Crystal  Case  Method  Remark  Mean ICOHP of the intact back bonds to Ge before the modification (lifted surface Si bonded to 2 O of the added atoms) [eV]  Mean ICOHP of the intact back bonds to Ge after the modification (lifted surface Si bonded to 2 O of the added atoms) [eV]
H/Si₀.₅Ge₀.₅(100)-(2×1) (one H per dimer atom) + 13.1 O(ads) per nm²  1.23 nm² surface cell  r2SCAN+rVV10  a rebuilt layer, which a real surface needn't reach; from a provisional projection; one random arrangement of the alloy  -5.32  -5.80